First-principles data

With optB88-vdW//rev-vdW-DF2, we obtain for the reaction Mo(C6H6)* → Mo(cyclo[CCHCHCHCHCH])* + H* on Si-terminated tetragonal MoSi2(112) precovered with 9.7 Si per nm² (1.24 nm² cell) (remark: the same calculation in rev-vdW-DF2 missed its lab check on clean surfaces' barriers; the surface itself rearranges; the layer rearranges into a lower form than its reference; the layer has a lower arrangement that the search missed; the barrier may be far too high, as the path may not begin at the reactant's lowest pose; counts from the reactant's rearranged layer; the top may be too high, as its layer is in a higher form than the reactant's; the barrier may be too low, as DFT didn't follow the whole path) an E_TS − E_IS, with the adsorbed reactant as initial state of 2.57 eV and an activation energy of the reverse reaction from the separately adsorbed products of 2.18 eV.

Calculations on the Mg_i defect in cubic AlSb with DD-RSH-CAM (remark: a lower state may be missing; the guest may have taken a host atom's site; a further charge may be stable; this method missed its lab check) yield a lowest thermodynamically stable charge state of 0.00 e.